Simulation summary

According to HSE06-D3(BJ)//r2SCAN+rVV10 with a CCSD(T) cluster correction, the etch step (*O)3Si(OH) + HF(g) → (*O)2SiF(OH) + *OH (HF breaking the Si-O back bond) on α-quartz SiO2(10-10) with 7.6 vicinal silanols per nm² (1.31 nm² cell) (remark: r2SCAN+rVV10 missed its lab check on barriers) has an E_act (adsorbed reactants → TS) of 2.18 eV and an E(TS) − E(separated reactants) of 1.55 eV. According to rev-vdW-DF2//r2SCAN+rVV10, the etch step (*Si)2(*SiH)Si(NH2) + HF(g) + H2O(g) → (*Si)2SiF(NH2) + *SiH2 + H2O(g) (HF breaking the Si-Si dimer bond, with H2O as the proton's relay) on Si(100)-(2×1), with one NH2 and one H on each dimer, and every NH2 on the same side of the row (1.18 nm² cell) (remark: r2SCAN+rVV10 missed its lab check on barriers) has an E_act (adsorbed reactants → TS) of 1.99 eV. According to r2SCAN+rVV10, the reaction BCl3(g) → BCl2* + Cl* (dissociative adsorption) at two bonded surface atoms (bare Ge and bare Ge) on otherwise H-terminated Ge(110) (in-plane supercell area 1.36 nm²) (remark: this method missed its lab check on barriers; a barrierless path may exist) has a barrier height referenced to the adsorbed state of 0.07 eV, an apparent activation energy (TS relative to the separated reactants) of -0.28 eV, a reverse barrier of 1.19 eV and an effective energy barrier (largest climb from any state to any later state on the path) of 0.07 eV.